Computed values

[r²SCAN+U] InV2O6 (indium vanadium oxide) (space group P-1, no. 2), 300 K: lattice thermal conductivity = 4.7 W/(m K), isotopically pure lattice thermal conductivity = 4.7 W/(m K), lattice thermal conductivity in 100 nm grains = 3.4 W/(m K), lattice thermal diffusivity = 1.8 mm²/s, isochoric heat capacity = 2.68 MJ/(m³ K), heat capacity weighted anharmonic linewidth percent of frequency = 2.9